Simulation summary

At the r2SCAN level, Ti6Co16Si7 (R-3m) shows a heat of formation of -0.59 eV per atom.